Within r²SCAN, In$_3$AlAs$_2$Sb$_2$ (space group P3m1, #156) is found to have a cell volume per atom of 30.3 Å³/atom. Within PET-MAD-S 1.6 (machine-learned potential), ScAl2In3N6 (space group P31m) is found to have a cell volume per atom of 13.5 Å³/atom. Within r2SCAN+D3(BJ)-ATM, BaTa$_2$O$_6$ (space group C2/m, #12) is found to have a cell volume per atom of 15.5 Å³/atom. Within PBEsol, Cd$_2$Hg$_2$ZnSe$_3$S$_2$ (space group Cm, #8) is found to have a cell volume per atom of 25.8 Å³/atom.